r2SCAN run on La2Sb (101) in P4/nmm, #129, 8.2 Å thick finished: average nearest-neighbor distance ⟨dNN⟩ = 3.256 Å, extent of the slab's atomic coordinates along the surface normal = 6.433 Å, minimum distance between any two atoms = 3.146 Å
HSE06+D3 run on silicon ditelluride in P21/c, #14, two-dimensional (2D) nanosheet, layer number N = 1 finished: average nearest-neighbor distance ⟨dNN⟩ = 2.509 Å, distance between the outermost atomic planes = 3.791 Å, cell length a = 6.815 Å, lattice parameter b = 8.721 Å
r2SCAN run on Ba2LaO3 (001) in Immm, #71, 11.5 Å thick finished: average nearest-neighbor distance ⟨dNN⟩ = 2.524 Å, extent of the slab's atomic coordinates along the surface normal = 9.850 Å, minimum distance between any two atoms = 2.338 Å
r2SCAN run on SrIrGaO6 in P312, (11-20) surface, 7.7 Å film finished: average nearest-neighbor distance ⟨dNN⟩ = 1.892 Å, extent of the slab's atomic coordinates along the surface normal = 8.068 Å, minimum distance between any two atoms = 1.686 Å
PBEsol run on CaMg2Cu4, (100)-oriented film, ca. 8 Å thick, in the ordered crystal's own setting, outermost Cu sites occupied by Ag finished: average nearest-neighbor distance ⟨dNN⟩ = 2.684 Å, distance between the outermost atomic planes = 6.427 Å, first-neighbor distance from a substitutional site to the film's host atoms = 2.680 Å
r2SCAN run on Ca2PdAu in P21/m, (010) surface, 8.9 Å film finished: average nearest-neighbor distance ⟨dNN⟩ = 2.862 Å, extent of the slab's atomic coordinates along the surface normal = 6.591 Å, minimum distance between any two atoms = 2.764 Å
PBEsol run on Sc2NiGa, (110)-oriented film, ca. 9 Å thick, in the ordered crystal's own setting, outermost Ni sites occupied by Cu finished: average nearest-neighbor distance ⟨dNN⟩ = 2.631 Å, distance between the outermost atomic planes = 6.915 Å, first-neighbor distance from a substitutional site to the film's host atoms = 2.593 Å
PBEsol run on HfTiNiSi3 in Amm2, (010) surface, 5.6 Å film finished: average nearest-neighbor distance ⟨dNN⟩ = 2.507 Å, extent of the slab's atomic coordinates along the surface normal = 4.034 Å, minimum distance between any two atoms = 2.344 Å
r2SCAN run on IrPd2Te6 in P-31m, (10-10) surface, 6.2 Å film finished: average nearest-neighbor distance ⟨dNN⟩ = 2.628 Å, extent of the slab's atomic coordinates along the surface normal = 3.750 Å, minimum distance between any two atoms = 2.621 Å
r2SCAN run on GaAl2N3 (10-10) in P31m, #157, 4.7 Å thick finished: average nearest-neighbor distance ⟨dNN⟩ = 1.831 Å, extent of the slab's atomic coordinates along the surface normal = 3.099 Å, minimum distance between any two atoms = 1.791 Å
PBEsol run on ScPd5Ag2, (100)-oriented film, ~8 Å slab cut parallel to {110} of the tetragonal parent structure, with Zn occupying the outermost Ag sites finished: average nearest-neighbor distance ⟨dNN⟩ = 2.685 Å, distance between the outermost atomic planes = 5.890 Å, first-neighbor distance from a substitutional site to the film's host atoms = 2.678 Å
HSE06+D3 run on Sb6SeTe8 in C2/m, sheet, 2 layers finished: average nearest-neighbor distance ⟨dNN⟩ = 2.985 Å, distance between the outermost atomic planes = 17.59 Å, avg. interlayer spacing = 10.29 Å
r2SCAN run on TiMo2Ga2 in P4/mbm, (100) surface, 6.7 Å film finished: average nearest-neighbor distance ⟨dNN⟩ = 2.555 Å, extent of the slab's atomic coordinates along the surface normal = 5.454 Å, minimum distance between any two atoms = 2.542 Å
r2SCAN+rVV10 run on TiNiSnS3 in P21/m, sheet, 2 layers finished: average nearest-neighbor distance ⟨dNN⟩ = 2.364 Å, distance between the outermost atomic planes = 12.46 Å, avg. interlayer spacing = 6.596 Å
PBEsol run on CoPd2Ni (11-20) in R3m, #160, 6.6 Å thick finished: average nearest-neighbor distance ⟨dNN⟩ = 2.442 Å, extent of the slab's atomic coordinates along the surface normal = 5.414 Å, minimum distance between any two atoms = 2.316 Å
r2SCAN run on SrBe2PAs (100) in I4mm, #107, 5.6 Å thick finished: average nearest-neighbor distance ⟨dNN⟩ = 2.348 Å, minimum distance between any two atoms = 2.079 Å